monoclinic Li$_{6}$V$_{2}$O$_{7}$ (010) [C2/c, #15] by r2SCAN meta-GGA => r²SCAN adsorption energy E$_{ads}$ of molecularly adsorbed H$_{2}$ -0.12 eV